Calculated properties

CdHgZn2Se4 (P3m1), +2.25% shear strain between [11-20] and [1-100]; HSE06 (remark: without LO-TO splitting); highest phonon wavenumber at q = 0 (without LO–TO splitting) 224 1/cm
β-PdCu, pressure: 16 GPa; LDA (remark: without LO-TO splitting); highest phonon wavenumber at q = 0 (without LO–TO splitting) 264 1/cm
SrZnCu2As2 (P-3m1, trigonal); PET-OMat-S (machine-learned potential) (remark: without LO-TO splitting); highest phonon wavenumber at q = 0 (without LO–TO splitting) 170 1/cm
tetragonal YC2 (I4/mmm), -1% uniaxial strain along [110]; PBEsol (remark: without LO-TO splitting); highest phonon wavenumber at q = 0 (without LO–TO splitting) 1645 1/cm